Calculated properties

We ran r²SCAN+rVV10//rev-vdW-DF2 on the reaction CCO* → CO* + C* on Mo(321) precovered with 18.9 O per nm² (1.11 nm² cell) (remark: the same calculation in rev-vdW-DF2 missed its lab check on clean surfaces' barriers; the layer has a lower arrangement that the search missed; the surface itself rearranges; counts from the reactant's rearranged layer; may include a further rebuilding of the surface) and found that its change in apparent activation energy relative to the clean surface, both measured from the gas phase is 4.28 eV.
We ran optB86b-vdW on r²SCAN geometries on potassium diffusion via vacancies in Al3Ni2 (P-3m1, no. 164) (on the Ni sublattice, in a pair with one Ni vacancy) (remark: the same calculation in r2SCAN missed its lab check; an upper bound) and found that its activation energy for diffusion with a frozen-in vacancy concentration is 0.53 eV.
When gaseous AlClBr (name: bromochloroaluminium) is calculated with G0W0@ωB97X-D3(BJ)//ωB97X-D3(BJ) (remark: not checked against measurements), the binding energy of occupied level 7 counted down from the HOMO, degenerate levels counted once is 15.1 eV, the binding energy of occupied level 8 counted down from the HOMO, degenerate levels counted once is 24.2 eV and the binding energy of occupied level 9 counted down from the HOMO, degenerate levels counted once is 25.2 eV.
We ran RPBE//rev-vdW-DF2 on the reaction Ru(cymene)(chd)* → Ru(cyclo[CH2CHCHCHCHCH])(cymene)* + H* on Ru(10-15) precovered with 5.9 O per nm² (1.69 nm² cell, chd: 1,3-cyclohexadiene, cymene: p-cymene) (remark: the barrier may be far too high, as the path may not begin at the reactant's lowest pose; the layer rearranges into a higher form than its reference, and a lower one may exist; the search may have missed a lower arrangement of the layer) and found that its transition-state energy referenced to the vapor-phase reactant is 1.30 eV.
We ran HSE06-D3(BJ)//r²SCAN+rVV10 on the reaction Mg* + NMe3(g) → Mg(NMe3)* at a top Mg atom (originally bonded to 5 F) on MgF2(110) (1.58 nm² cell) (remark: not checked against measurements) and found that its reaction energy of the ligand's uptake is -1.37 eV.
We ran r²SCAN+rVV10 on an MFM capacitor at V = 0 (film: Pca21 Hf0.5Zr0.5O2 (001), both electrodes: TiB2 (0001) with Ti termination) (8 cation planes thick, ordered alloy, AlB2-type TiB2 strained to fit the film, abrupt single-domain model, polarization counted from cubic fluorite, polarized from bottom to top, with one O moved from the film's outermost layer into the electrode at the top interface, one per 79 Å², neutral cell) (remark: this method missed its lab check; includes a change in the film far from the defect) and found that its energy change on moving that oxygen atom into the electrode is 6.74 eV.
When a substitutional manganese impurity at the titanium site (Mn_Ti) in rutile (titanium dioxide) (N↑ − N↓ equivalent to 4 μB at q = -1 and 5 μB at q = -2) is calculated with r²SCAN + one-dimensional multiphonon theory with HSE06 coupling (remark: the carrier changes its orbital on the way; depends on the cell's size; the host also self-traps holes; from an extrapolated curve; other routes probably dominate; such values missed their lab check badly, and real capture can be far faster), the direct NMP hole capture cross section, 300 K, charge state -2 is 1.7e-22 cm².
When O interstitial in an amorphous In-Zn mixed oxide (In:Zn = 1:3 by moles of metal) (at a site where it rests at charge 0 as a peroxide ion, with O bonded to Zn at 2.01 Å, Zn at 2.09 Å, In at 2.21 Å, and O bonded to Zn at 1.97 Å, In at 2.15 Å) is calculated with HSE06 (remark: a learned potential made the glass; not checked against measurements, and a related check on crystals missed; one site in one model), the E(0/2-) - E_VBM is 1.69 eV.
We ran PBEsol ΔSCF on r²SCAN+rVV10 geometries on a C atom (in C9H17N2Zr; bonded to 3 H and N; one of 4 alike) of reacted ZrCp(NMe2)3 (split into C9H17FN2Zr (with F from the slab, with no bond to the surface) and C2H6N (on Si)) on α-cristobalite SiO2(101) slab with a surface F density of 4.9 atoms/nm² (coverage 0.61 × 10¹⁴ cm⁻²) (remark: its lab check passed, but had no case like this; other products may be lower) and found that its EB(C 1s) (adsorbate-free surface E_vac = 0, calibrated to one experimental line) is 291.21 eV.
We ran r²SCAN on a periodically ordered alloy containing 1 O_Ge per 16 Ge lattice sites in germanium (Fd-3m, no. 227) (neutral Ge15O supercell, space group Imm2) (remark: good to about 1 Å³) and found that its ΔV per O atom vs. the undoped host is -4.3 Å^3.
We ran r²SCAN+rVV10 on the band of the scissor of NH2 bonded to two Hf (2 modes per cell) at the reacting site before the step N-H* + MoO2Cl2 → N-MoO2Cl* + HCl on aminated monoclinic HfO2(001), with 3.8 bridging NH2 and 3.8 bridging OH per nm² (1.1 nm² cell) (remark: such values missed their lab check in r2SCAN+rVV10) and found that its harmonic vibrational frequency (intensity-weighted average) is 1560 cm⁻¹ and its harmonic wavenumber with deuterium substituted for hydrogen is 1148 cm⁻¹.
When a Zn atom (bonded to 4 O at 1.98 to 2.03 Å) in amorphous In-Zn mixed oxide with a molar In-to-Zn ratio of 1:1 (non-defective cell, melt-quench realization 5) is calculated with HSE06 on r²SCAN geometries (remark: such values missed their lab check; a learned potential made the glass), the ⁶⁷Zn quadrupole coupling constant (C_Q) is 19.2 MHz.
When a surface Zn atom (bonded to 2 F and O, and to I of the adsorbate; 1.3 Å below the adsorbate-free surface's top heavy atom) beside reacted SiH2I2 (split into FH2ISi (with F from the slab, with no bond to the surface) and I (on Zn)) on fluorinated wurtzite ZnO(10-10), with 11.9 F per nm² (coverage 0.75 per nm²) is calculated with HSE06 ΔSCF on r²SCAN+rVV10 geometries (remark: its lab check passed, but had no case like this; the surface is metastable, as it has a lower form; other products may be lower), the binding energy offset of the zinc 2p3/2 photoemission peak from the substrate's own peak is 0.71 eV.
We ran r²SCAN on a substitutional fluorine impurity at the oxygen site (F_O) in zircon-type ZrSiO4 (N↑ − N↓ equivalent to 0 μB at q = +1 and 1 μB at q = 0) (remark: one charge is never the lowest (negative U); this method missed its lab check) and found that its E(+/0) - E_VBM is 4.99 eV and its E_CBM - E(+/0) is 0.25 eV.
When V_Ga close to the coherent Al0.25Ga0.75N/GaN(0001) heterointerface, Al0.25Ga0.75N strained to GaN (in GaN, 1.6 Å from interface 2 (GaN (000-1), N face, against Al0.25Ga0.75N), 4 N neighbours) is calculated with HSE06 (remark: one site in one model; the defect moves or rebonds away from this site; this method missed its lab check), the +3/0 CTL relative to the Al0.25Ga0.75N VBM is 1.06 eV and the distance below the Al0.25Ga0.75N CBM of the Fermi level at which charge states +3 and 0 have equal formation energy is 2.65 eV.
We ran r²SCAN on Cr on Ga's site in CuAu-I ordered InGaAs2 (P-4m2) (an ordered alloy, in its lowest form at each charge) (remark: not checked against measurements) and found that its defect relaxation volume for q = 0 is -0.4 Å^3, its rate of change of formation energy with (001) in-plane biaxial tensile strain at charge 0 is -43 meV/%, its strain coefficient of the formation energy (tension positive) for uniaxial loading along [100] of the tetragonal cell with free lateral relaxation, most negative or least positive over orientations, charge 0 is -52 meV/% and its upper limit over orientations of the formation energy vs. tensile strain slope, [100] uniaxial stress in the tetragonal setting, charge 0 is 10 meV/%.
When one Kr atom in TiSi2O6 (amorphous) (at one cell's bottleneck, in a ring of 1 Ti, 7 Si and 8 O atoms, centred 1.77 Å from the nearest atom of the undisturbed glass, closest contact Kr to O 2.76 Å) is calculated with rev-vdW-DF2 on r²SCAN+rVV10 geometries (remark: not checked against measurements; a learned potential made the glass), the gas permeation barrier, taken as the maximum insertion energy along the easiest path through the glass with respect to the free gas is 1.95 eV and the ETS − E_min for diffusion (TS: highest point of the easiest path through the glass, min: lowest-energy site) is 2.26 eV.
When an In atom (with a share of the trapped electrons; neighbours O at 2.12, 2.15 and 2.22 Å; nearest metal In at 2.82 Å; 1.8 Å from the defect) at an O vacancy with one H 2.6 Å away (charge -1; as H on metal; the missing O was bonded to 4 In; the metals nearest to the vacant site are In at 1.8 Å, In at 2.1 Å, In at 2.3 Å, In at 3.0 Å and In at 3.9 Å) in a-In2O3 is calculated with r²SCAN ΔSCF (remark: not checked against measurements; a learned potential made the glass; it may ionize in a larger cell; metals trap two of the electrons, and in HSE06 such forms are almost never as stable as charge +1; without the cell's charged background, about 0.2 eV higher per unit of positive charge), the In 3d core-level shift (CLS) from the mean In binding energy in the pristine film is -0.22 eV.
When HBr on GaN(0001) with 0.75 F per top Ga atom (coverage 0.95 per nm², reacted: split into Br (on Ga) and H (on F), 1 Br-H bond opened) is calculated with r²SCAN+rVV10 (remark: the slab has an unscreened polarization field), the shortest Br-Ga bond length between adsorbate and surface is 2.57 Å and the shortest H-F bond length between adsorbate and surface is 1.05 Å.
We ran HSE06 on interstitial O near the a-HfO2/a-Al2O3 interface (layer: amorphous HfO2, distance from interface 2: 4.4 Å, bonded atoms: 1 Hf + 2 O (charge +2), 3 Hf (charge -2)) (remark: one site in one model) and found that its net spin magnetic moment in charge state +1 is 1 μB, its d(O–O), shortest bond of the O atom, q = +1 is 1.325 Å, its partial charge of the oxygen atom from intrinsic atomic orbitals, charge state +1 is -0.13 e and its peak single-atom spin from Hirshfeld population analysis, on O, in the +1 charge state is 0.52 μB.
We ran r²SCAN+rVV10 on the reaction B-N + HBr → B-Br + H-N of one molecule with one B-N bond in amorphous SiBCN network in which 8% of the atoms are hydrogen (simulation cell Si$_{28}$B$_{24}$N$_{54}$C$_{8}$H$_{10}$) (at one representative 1.44 Å bond, attacked B coordinated to 2 N and 1 C, leaving N coordinated to 2 B and 1 Si at 98° and 129° to that bond) (remark: the glass is a bond-switching model; this glass's gap and easiest reactions may be those of defects) and found that its change in zero-point energy on forming the prereaction complex from the gas-phase molecule and the empty glass is 0.09 eV.
When the reaction Ca(NMe2)* + F* → Ca vacancy + CaF(NMe2)(g) at a top Ca atom (originally bonded to 7 F) on CaF2(111) facet (in-plane supercell area: 1.52 nm2) is calculated with r²SCAN+rVV10 (remark: not checked against measurements), the ΔE_des of the etch product is 6.01 eV.
When H_i near the SiO2/Si0.75Ge0.25(110) interface, Si0.75Ge0.25 coherently strained to Si (2.2 Å into the Si0.75Ge0.25 from interface 1, bonded to 2 Si at charge +1, bonded to 1 Si at charge -1, Fermi level at the VBM of Si0.75Ge0.25, against H2 molecules) is calculated with r²SCAN (remark: one site in one model; not checked against measurements), the formation energy, charge state +1 is 0.98 eV, the formation energy, charge state 0 is 1.07 eV and the formation energy, charge state -1 is 1.61 eV.
When a Ga atom (with a share of the trapped electrons; neighbours O at 1.90, 1.93 and 1.94 Å; nearest metal Ga at 2.63 Å; 1.68 Å from the defect) at an O vacancy (charge 0; the missing O was bonded to 3 Ga; nearest metals Ga at 1.6 Å, Ga at 1.7 Å, Ga at 2.3 Å, Ga at 3.2 Å and Ga at 3.3 Å) in amorphous Ga-Zn mixed oxide with a molar Ga-to-Zn ratio of 5:1 is calculated with HSE06 ΔSCF on r²SCAN geometries (remark: not checked against measurements; a learned potential made the glass; includes a lasting rearrangement of the glass), the Ga 2p core-level shift (CLS) from the mean Ga binding energy in the pristine film is -0.30 eV.
When Mn substituting for Si at the coincidence NiSi2–TiN interface (Si-terminated NiSi2(111), Ti-terminated TiN(111)) (solute replacing Si, d = 2.6 Å from the interface plane, solute density 1/0.88 nm⁻², coincidence cell 7:12, twist 10.9°, ε(TiN) = -2.8%, -2.8%) is calculated with r²SCAN (remark: not checked against measurements; an idealized interface, with no sites tried inside the TiN), the solute segregation energy, referenced to a substitutional site in bulk NiSi2 (negative values favour segregation) is 0.38 eV.
We ran PW6B95-D3(BJ)//ωB97X-D3(BJ) on the gas-phase reaction MoH2Cp2 + cyclo[CH2SiH2CH2SiH2] → MoH(CH2SiH2CH2SiH3)Cp2 (second reactant: a molecular model of a carbosilane ring of two Si; surface modeled: a low-k organosilicate) (remark: not checked against measurements) and found that its enthalpy of activation at 298 K (singlet pathway, from separated reactants) is 227.2 kJ/mol.
We ran rev-vdW-DF2 on the reaction AlH(CH3)2* → AlH(CH3)* + CH3* on Al/Cu-terminated θ-CuAl2(101) (remark: it probably has a faster way to split) and found that its length of the breaking Al-C bond in the transition state is 2.48 Å, its transition-state imaginary-mode wavenumber with immobile slab atoms, sign dropped is 50 cm⁻¹, its net QTAIM charge on the adsorbate in the transition state is -0.26 e and its change in forward activation energy on including zero-point energy is -0.01 eV.
We ran r²SCAN on H interstitial in an amorphous In-Hf mixed oxide (In:Hf = 5:1 by moles of metal) (155-atom supercell, sample 6, EF at the CBM, referenced to ½H2) (remark: a learned potential made the glass; not checked against measurements) and found that its defect formation energy at the lowest-energy site, q = +1 is -1.38 eV and its minimum formation energy across sites in the -1 charge state, excluding non-hydride configurations at -1 is 1.09 eV.
When a substitutional carbon impurity at the oxygen site (C_O) in α-alumina (N↑ − N↓ equivalent to 2 μB at q = 0 and 1 μB at q = -1) is calculated with r²SCAN (remark: such values missed their lab check), the relaxation energy in charge state 0, from the equilibrium geometry of charge state -1 is 1.35 eV, the SHR in charge state 0, from the geometry of charge state -1 is 19, the energy of the effective phonon mode at charge 0, 1D configuration coordinate for the 0/-1 transition is 61 meV, the relaxation energy in charge state -1, from the equilibrium geometry of charge state 0 is 1.42 eV, the SHR in charge state -1, from the geometry of charge state 0 is 20 and the energy of the effective phonon mode at charge -1, 1D configuration coordinate for the 0/-1 transition is 64 meV.
We ran r²SCAN+rVV10//rev-vdW-DF2 on Ir(CH2CHCH2)(CO)3 on the (211) surface of iridium precovered with 7.7 oxygen atoms per nm² (periodic surface cell of 1.82 square nanometres) (remark: the same calculation in rev-vdW-DF2 missed its lab check on clean surfaces; an adsorbed state may be short-lived; it may split as it lands) and found that its surface binding energy of the adsorbate, Eb (negative if bound) is -2.99 eV and its E_ads − E_ads(clean surface), positive if weaker is 1.73 eV.
We ran harmonic transition-state theory on RPBE//rev-vdW-DF2 on Al(CH3)3* ⟶ Al(CH3)2* + CH3* on Al/Ni-terminated NiAl(110) with a PF3 areal density of 2.1 per nm² (periodic surface cell of 0.94 square nanometres) (remark: may be too fast, as any rise to the separated fragments isn't counted; the reactant is unbound in this method, so this means little) and found that its base-10 logarithm of the forward reaction rate constant in s⁻¹ at 200 °C is 9.7, its base-10 logarithm of the forward reaction rate constant in s⁻¹ at 300 °C is 10.1 and its base-10 logarithm of the forward reaction rate constant in s⁻¹ at 400 °C is 10.5.
We ran ωB97M-V//r²SCAN+rVV10 on the reaction O-H* + ZnEt2 → O-ZnEt* + C2H6 (first ligand exchange) on hydroxylated hexagonal La2O3(0001) (10.0 OH nm⁻²) (1.20 nm² simulation cell) (remark: r2SCAN+rVV10 missed its lab check on barriers) and found that its activation energy from the adsorbed state is 1.02 eV, its ETS − E(separated reactants) is -0.24 eV, its ΔE‡_rev (adsorbed products) is 1.72 eV and its max(Ej − Ei) over all states i and later states j of the reaction path, including the desorbed state is 1.02 eV.